Crystal  System  Functional  Remark  Hf 4f7/2 BE shift vs. Hf bound to 3 N and 5 C in CpHf(NMe2)3 vapor [eV]
hydroxylated monoclinic HfO2(-111), with 2.3 terminal OH and 2.3 bridging OH per nm²  Hf atom (in C9H16HfN2; bonded to 2 N and 6 C, and to 2 O of the surface) of the adsorbed product of the step O-Hf(C5H5)(NMe2)2* + O → O-Hf(C5H5)(NMe2)(NMeCH2)* + OH (earlier: HfCp(NMe2)3 binds at O-H and loses NMe2 as HNMe2), coverage 0.76 per nm²  HSE06 ΔSCF on r2SCAN+rVV10 geometries  not checked against measurements; the product may have lower forms; less sure for a transition metal in a compound  0.48